Task: estimate the DFT-HSE06 result for Pu2PaNa3N6 (#12).
Answer: calculated E_gap 1.37 eV

Q: What does r²SCAN+rVV10 give for C20H15AuN2Sn (#15)?
A: The stiffness coefficient c44 is 5.1 GPa, the stiffness coefficient c55 is 6.5 GPa, the stiffness coefficient c66 is 3.2 GPa, the stiffness coefficient c15 is 0.8 GPa, the stiffness coefficient c25 is -2.0 GPa and the stiffness coefficient c35 is 11.6 GPa.